First-principles data

formula	symmetry	system	theory	result
PtTa2S2Se4	C2/m	freestanding sheet, 2 layers	DFT (LDA)	E_vac − EF 5.48 eV
SnI2O6F2	-	P substitutional on O (site 1 of 3) in a sheet, 1 in 18	DFT-PBEsol	calculated energy of the lowest unoccupied state relative to the highest occupied state 1.076 eV